Calculated properties

- sinoite (Si2ON2), Pd substituting for Si (Pd_{Si}): HSE zero-phonon line (ZPL) for hole capture at q = -2 3.60 eV, Franck–Condon shift for hole capture at charge -2 0.80 eV, average phonon energy for hole capture in charge state -2 87 meV, lower limit of the Huang-Rhys parameter for hole capture at q = -2 9.2, classical hole capture barrier (q = -2) 2.42 eV, free-to-bound emission peak (radiative hole capture, initial q = -2) 2.79 eV
- wurtzite CdS (P63mc, hexagonal), B substituting for S (B_{S}): r²SCAN+rVV10 with HSE06 band edges ZPL energy for electron capture by the +3 charge state 1.36 eV, dFC (electron capture, initial charge state +3) 1.21 eV, mean energy of the phonons coupled to electron capture by a center of charge +3 5 meV, lower-bound Huang-Rhys factor for capture of an electron by the defect with charge +3 262.7, classical activation energy for non-radiative electron capture by a centre of charge +3 0.00 eV
- BN (F-43m), C on B's site: r²SCAN with HSE06 band edges (remark: a charge may not be stable; this method missed its lab check on levels) zero-phonon line (ZPL) for hole capture at q = 0 5.22 eV, Franck–Condon shift for hole capture at charge 0 1.93 eV, average phonon energy for hole capture in charge state 0 80 meV, lower limit of the Huang-Rhys parameter for hole capture at q = 0 24.2, classical hole capture barrier (q = 0) 1.41 eV, free-to-bound emission linewidth at room temperature (hole capture in charge state 0) 0.97 eV
- ordered In0.125Al0.875N (Cm, monoclinic), Na substituting for In (Na_{In}), an ordered alloy: r²SCAN with HSE06 band edges + a polaron self-interaction correction (remark: an unsure finite-size correction) ZPL energy for electron capture by the -1 charge state 2.24 eV, dFC (electron capture, initial charge state -1) 0.65 eV, mean energy of the phonons coupled to electron capture by a center of charge -1 75 meV, lower-bound Huang-Rhys factor for capture of an electron by the defect with charge -1 8.6, classical activation energy for non-radiative electron capture by a centre of charge -1 0.97 eV, emission linewidth at room temperature for electron capture by the -1 charge state 0.55 eV
- wurtzite GaN (P63mc, hexagonal), Ar at an interstitial site (Ar_{i}): r²SCAN with HSE06 band edges (remark: the carriers may be the host's own; a lower state may be missing) ZPL energy for electron capture by the +1 charge state 1.75 eV, dFC (electron capture, initial charge state +1) 0.92 eV, mean energy of the phonons coupled to electron capture by a center of charge +1 63 meV, lower-bound Huang-Rhys factor for capture of an electron by the defect with charge +1 14.6, classical activation energy for non-radiative electron capture by a centre of charge +1 0.18 eV, emission linewidth at room temperature for electron capture by the +1 charge state 0.62 eV
- tungstenite (WS2) (P63/mmc, hexagonal), Ir substituting for W (Ir_{W}): DD-RSH-CAM ZPL energy for electron capture by the 0 charge state 0.86 eV, dFC (electron capture, initial charge state 0) 0.15 eV, mean energy of the phonons coupled to electron capture by a center of charge 0 19 meV, lower-bound Huang-Rhys factor for capture of an electron by the defect with charge 0 7.6, classical activation energy for non-radiative electron capture by a centre of charge 0 0.89 eV, vertical emission energy for radiative electron capture by the 0 state 0.72 eV
- Al7BN8 (Cm, monoclinic), Sn substituting for Al (Sn_{Al}), an ordered alloy, on the 4b site with 4 N neighbours at a mean 1.90 Å: r²SCAN with HSE06 band edges (remark: a charge may not be stable; this method missed its lab check on levels) zero-phonon line (ZPL) for hole capture at q = 0 3.86 eV, Franck–Condon shift for hole capture at charge 0 1.28 eV, average phonon energy for hole capture in charge state 0 71 meV, lower limit of the Huang-Rhys parameter for hole capture at q = 0 18.0, classical hole capture barrier (q = 0) 1.31 eV, free-to-bound emission linewidth at room temperature (hole capture in charge state 0) 0.76 eV
- HfO2 (Pca21), Er on Hf's site: r²SCAN with HSE06 band edges + a polaron self-interaction correction (remark: a charge may not be stable; this method missed its lab check on levels) ZPL energy for electron capture by the 0 charge state 5.28 eV, dFC (electron capture, initial charge state 0) 1.09 eV, mean energy of the phonons coupled to electron capture by a center of charge 0 51 meV, lower-bound Huang-Rhys factor for capture of an electron by the defect with charge 0 21.2, classical activation energy for non-radiative electron capture by a centre of charge 0 4.05 eV, emission linewidth at room temperature for electron capture by the 0 charge state 0.64 eV